First-principles data

r²SCAN+U+rVV10 run on NiI₂F₂ (Cmmm, orthorhombic) finished: bandwidth of hyperbolic dispersion = 1.02 eV, average interband contribution to Im(ε) in the 800–2500 nm range = 5.6
r2SCAN meta-GGA run on La₂YMg₉ (R-3m, rhombohedral) finished: bandwidth of hyperbolic dispersion = 0.00 eV, average interband contribution to Im(ε) in the 800–2500 nm range = 42
r2SCAN meta-GGA run on Ag3ZnGa12 (P4/mmm) finished: bandwidth of hyperbolic dispersion = 0.00 eV, average interband contribution to Im(ε) in the 800–2500 nm range = 55
r2SCAN meta-GGA run on Hf₄AuC₂Sb (P-6m2, hexagonal) finished: bandwidth of hyperbolic dispersion = 0.00 eV, average interband contribution to Im(ε) in the 800–2500 nm range = 45